Simulation summary

HSE06 gives a neutral strontium-on-platinum antisite defect ($\mathrm{Sr_{Pt}}$) (4-fold site) in AuPt$_{3}$Sr$_{2}$As$_{4}$ (P$\bar{4}$m2, No. 115) (40 atoms/cell) an electronic DOS in a window of about ±0.4 eV centered on the Fermi energy of 0.265 states/eV per atom.
r²SCAN predicts that a (110) slab of InCuPtMg (F$\bar{4}$3m, No. 216) (film thickness 4.5 Å) has an electronic DOS in a window of about ±0.2 eV centered on the Fermi energy of 0.500 states/eV per atom.
MACE-MPA-0+D3(BJ) (machine-learned potential) gives a neutral native hydrogen interstitial ($\mathrm{H_{i}}$) in CuP$_{2}$O$_{4}$H$_{4}$ (P2$_{1}$/c, No. 14) (44-atom supercell, referenced to the pure elements) a ΔE$_{f}$ of -0.33 eV.
r2SCAN+D3(BJ) gives a neutral Pd vacancy in TiNbPdZn (P4mm) (32-atom cell) an electronic DOS in a window of about ±0.4 eV centered on the Fermi energy of 0.774 states/eV per atom.
MGGAC predicts that a neutral vacancy on the strontium sublattice ($\mathrm{V_{Sr}}$) in Ag$_{2}$SrSeTe (P3m1, No. 156) (30 atoms/cell) (remark: doubtful) has a total spin moment m$_{s}$ of the cell of 0.363 μ_B and a largest single-site spin moment (m$_{max}$) of 0.052 μ_B.
DD-RSH-CAM+SOC predicts that Ga2Al2AsSb3 (C2) has a computed largest energy gap near the Fermi level of 1.066 eV and a computed energy gap between occupied and unoccupied states of 1.066 eV.
SevenNet-0 (machine-learned potential) gives Ru$_{3}$Ti$_{2}$Sb$_{2}$ (R3m, No. 160) (remark: without LO-TO splitting) a top zone-centre optical mode of 195 cm^-1.
PBEsol predicts that Pd2Sn (Pnma) has an E$_{form}$ of -0.57 eV atom⁻¹.
PBEsol predicts that a neutral Cu vacancy in PdCuAl2 (P4/mmm) (32-atom cell) has an electronic DOS in a window of about ±0.4 eV centered on the Fermi energy of 0.221 states/eV per atom.
r²SCAN predicts that gallium on the cadmium site ($\mathrm{Ga_{Cd}}$) (site 4 of 7) in HgCd$_{7}$Se$_{7}$Te (P3m1, No. 156) (Ga doping level: 4.76%) has a length of lattice vector a of 4.389 Å, a cell parameter along the c axis of 28.45 Å, a mean distance between the dopant and its 4 nearest neighbours of 2.488 Å and a per-atom volume change ΔV/V$_{0}$ of -0.163 %.
HSE06 predicts that ZnPd$_{4}$Ti$_{2}$Mg (R$\bar{3}$m, No. 166) has an electronic DOS in a window of about ±0.4 eV centered on the Fermi energy of 0.598 states/eV per atom.
PBEsol gives the (010) surface of InAlPSb (Cc) (4.2 Å film) an electron affinity χ of 3.71 eV.
r2SCAN+D3(BJ) predicts that oxygen on the carbon site ($\mathrm{O_{C}}$) (site 2 of 3) in W$_{4}$Ti$_{4}$C$_{5}$ (R3m, No. 160) (sublattice concentration 1/10) has a ΔE$_{sub}$ of -2.03 eV.
HSE06 gives tin on the indium site ($\mathrm{Sn_{In}}$) (site 1 of 3) in In$_{6}$Pd (P4/mmm, No. 123) (sublattice concentration 1/24) a ΔE$_{sub}$ of 0.27 eV.
r²SCAN gives Cu$_{4}$AgNiCo$_{6}$ (Cm, No. 8) a ν$_{VRH}$ of 0.330, a polycrystalline longitudinal sound velocity of 5.268 km/s, a transverse acoustic velocity v$_{T}$ in polycrystalline form of 2.657 km/s and a θ$_{D}$ from elastic constants of 391.2 K.
mBEEF predicts that a (010) film of Pd$_{2}$Nb (≈10-Å-thick layer) has an electronic DOS in a window of about ±0.2 eV centered on the Fermi energy of 0.824 states/eV per atom.